First-principles data

| Formula | Symmetry | Method | Remark | ΔEf [eV per atom] |
|---|---|---|---|---|
| GeSi₅N₈ | I4̄ | PET-MAD-S 1.6 (machine-learned potential) | - | -1.03 |
| Fe₇CoPtNi₅ | P4mm | WC | doubtful: it includes the strain energy of another functional's geometry | -0.05 |